Crystal, Case, Theory, Remark, Result
amorphous gallium-zinc oxide (1:2 Ga:Zn), "Zn atom (bonded to 4 O; 3.36 Å from the defect) at an O vacancy (charge +2; the missing O was bonded to 2 Ga and 1 Zn; nearest metals Zn at 2.8 Å, Ga at 2.9 Å, Ga at 3.0 Å, Zn at 3.0 Å and Ga at 3.3 Å)", r²SCAN, "not checked against measurements; a learned potential made the glass; includes a lasting rearrangement of the glass; without the cell's charged background, about 0.2 eV higher per unit of positive charge; with the core hole its sign may differ", initial-state Zn 1s core-level shift (CLS) from the mean Zn binding energy in the defect-free film -0.48 eV; change in the atom's initial-state Zn 1s binding energy on introducing the defect 0.07 eV
amorphous In-Ga-Zn oxide (In:Ga:Zn = 1:3:6), "Zn atom (bonded to 4 O; to 5 O without the defect; 3.65 Å from the defect) at interstitial H (charge -1; as a hydroxyl; nearest metals Zn at 2.5 Å, Zn at 2.6 Å, In at 2.7 Å, In at 2.8 Å and In at 3.1 Å)", r²SCAN, "not checked against measurements; a learned potential made the glass; metals trap two of the electrons, and in HSE06 such forms are almost never as stable as charge +1; without the cell's charged background, about 0.2 eV higher per unit of positive charge; with the core hole its sign may differ", initial-state Zn 1s core-level shift (CLS) from the mean Zn binding energy in the defect-free film 0.19 eV; change in the atom's initial-state Zn 1s binding energy on introducing the defect 0.64 eV
"amorphous multicomponent oxide with In, Ga and Zn cations in a mole ratio of 2:1:2", "Zn atom (bonded to 4 O; 3.04 Å from the defect) at an O vacancy holding one H (charge -1; as H on metal; the missing O was bonded to 1 In, 1 Ga and 1 Zn; nearest metals Ga at 1.5 Å, Zn at 1.9 Å, In at 2.0 Å, Zn at 3.4 Å and Zn at 3.7 Å)", r²SCAN, "not checked against measurements; a learned potential made the glass; it may ionize in a larger cell; metals trap two of the electrons, and in HSE06 such forms are almost never as stable as charge +1; without the cell's charged background, about 0.2 eV higher per unit of positive charge; with the core hole its sign may differ", initial-state Zn 1s core-level shift (CLS) from the mean Zn binding energy in the defect-free film 0.21 eV; change in the atom's initial-state Zn 1s binding energy on introducing the defect 0.18 eV
amorphous indium-zinc oxide (1:5 In:Zn), "Zn atom (bonded to 4 O; 2.51 Å from the defect) at an O vacancy (charge +2; the missing O was bonded to 4 Zn; nearest metals Zn at 1.9 Å, Zn at 2.2 Å, Zn at 2.5 Å, Zn at 2.5 Å and Zn at 3.3 Å)", r²SCAN, "not checked against measurements; a learned potential made the glass; without the cell's charged background, about 0.2 eV higher per unit of positive charge; with the core hole its sign may differ", initial-state Zn 1s core-level shift (CLS) from the mean Zn binding energy in the defect-free film 0.47 eV; change in the atom's initial-state Zn 1s binding energy on introducing the defect 0.59 eV
amorphous In-Zn oxide (In:Zn = 1:3), "Zn atom (bonded to 4 O; 3.58 Å from the defect) at an O vacancy (charge +2; the missing O was bonded to 2 In and 2 Zn; nearest metals Zn at 2.1 Å, Zn at 2.5 Å, In at 2.5 Å, Zn at 2.9 Å and In at 2.9 Å)", r²SCAN, "not checked against measurements; a learned potential made the glass; includes a lasting rearrangement of the glass; without the cell's charged background, about 0.2 eV higher per unit of positive charge; with the core hole its sign may differ", initial-state Zn 1s core-level shift (CLS) from the mean Zn binding energy in the defect-free film -0.17 eV; change in the atom's initial-state Zn 1s binding energy on introducing the defect -0.02 eV
amorphous gallium-zinc oxide (2:1 Ga:Zn), "Zn atom (bonded to 4 O; 3.91 Å from the defect) at interstitial H (charge +1; as a hydroxyl; nearest metals Zn at 2.4 Å, Ga at 2.4 Å, Ga at 2.6 Å, Zn at 2.6 Å and Ga at 2.8 Å)", r²SCAN, "not checked against measurements; a learned potential made the glass; includes a lasting rearrangement of the glass; without the cell's charged background, about 0.2 eV higher per unit of positive charge; with the core hole its sign may differ", initial-state Zn 1s core-level shift (CLS) from the mean Zn binding energy in the defect-free film -0.13 eV; change in the atom's initial-state Zn 1s binding energy on introducing the defect -0.13 eV
amorphous In-Ga-Zn oxide (In:Ga:Zn = 5:1:3), "Zn atom (bonded to 5 O; 3.45 Å from the defect) at an O vacancy (charge 0; the missing O was bonded to 2 In and 2 Zn; nearest metals Zn at 1.5 Å, In at 1.9 Å, In at 2.0 Å, Zn at 2.9 Å and Zn at 3.5 Å)", r²SCAN, not checked against measurements; a learned potential made the glass; the structure isn't a minimum in HSE06; with the core hole its sign may differ, initial-state Zn 1s core-level shift (CLS) from the mean Zn binding energy in the defect-free film -0.09 eV; change in the atom's initial-state Zn 1s binding energy on introducing the defect -0.08 eV
amorphous gallium-zinc oxide (5:1 Ga:Zn), "Zn atom (bonded to 4 O; to 5 O without the defect; 2.27 Å from the defect) at an O vacancy (charge 0; the missing O was bonded to 2 Ga and 1 Zn; nearest metals Ga at 1.4 Å, Ga at 1.6 Å, Zn at 2.3 Å, Ga at 2.8 Å and Ga at 3.2 Å)", r²SCAN, not checked against measurements; a learned potential made the glass; with the core hole its sign may differ, initial-state Zn 1s core-level shift (CLS) from the mean Zn binding energy in the defect-free film 0.45 eV; change in the atom's initial-state Zn 1s binding energy on introducing the defect 0.52 eV
amorphous indium-zinc oxide (1:2 In:Zn), "Zn atom (neighbours O at 1.91, 1.95, 1.96 and 2.07 Å; nearest metal Zn at 2.78 Å), pristine, quenched model 4", r²SCAN, not checked against measurements; a learned potential made the glass, initial-state Zn 1s core-level shift (CLS) from the mean Zn binding energy in the defect-free film -0.04 eV
"amorphous multicomponent oxide with In, Ga and Zn cations in a mole ratio of 5:1:6", "Zn atom (bonded to 5 O; 3.40 Å from the defect) at interstitial H (charge -1; as H on metal; nearest metals Zn at 1.6 Å, Zn at 1.7 Å, In at 3.1 Å, In at 3.4 Å and Zn at 3.4 Å)", r²SCAN, "not checked against measurements; a learned potential made the glass; usually not the lowest form at this charge; includes a lasting rearrangement of the glass; without the cell's charged background, about 0.2 eV higher per unit of positive charge; with the core hole its sign may differ", initial-state Zn 1s core-level shift (CLS) from the mean Zn binding energy in the defect-free film -0.62 eV; change in the atom's initial-state Zn 1s binding energy on introducing the defect 0.07 eV
amorphous gallium-zinc oxide (1:5 Ga:Zn), "Zn atom (bonded to 3 O; to 4 O without the defect; 3.14 Å from the defect) at an O vacancy holding one H (charge -1; as H on metal; the missing O was bonded to 1 Ga and 2 Zn; nearest metals Ga at 1.5 Å, Zn at 1.5 Å, Zn at 1.9 Å, Zn at 3.1 Å and Zn at 3.2 Å)", r²SCAN, "not checked against measurements; a learned potential made the glass; it may ionize in a larger cell; metals trap two of the electrons, and in HSE06 such forms are almost never as stable as charge +1; without the cell's charged background, about 0.2 eV higher per unit of positive charge; with the core hole its sign may differ", initial-state Zn 1s core-level shift (CLS) from the mean Zn binding energy in the defect-free film 0.84 eV; change in the atom's initial-state Zn 1s binding energy on introducing the defect 0.52 eV
amorphous gallium-zinc oxide (1:1 Ga:Zn), "Zn atom (bonded to 4 O; 3.55 Å from the defect) at an O vacancy (charge +2; the missing O was bonded to 3 Ga; nearest metals Ga at 1.8 Å, Ga at 1.8 Å, Ga at 2.3 Å, Zn at 3.3 Å and Zn at 3.4 Å)", r²SCAN, "not checked against measurements; a learned potential made the glass; includes a lasting rearrangement of the glass; without the cell's charged background, about 0.2 eV higher per unit of positive charge; with the core hole its sign may differ", initial-state Zn 1s core-level shift (CLS) from the mean Zn binding energy in the defect-free film 0.17 eV; change in the atom's initial-state Zn 1s binding energy on introducing the defect 0.28 eV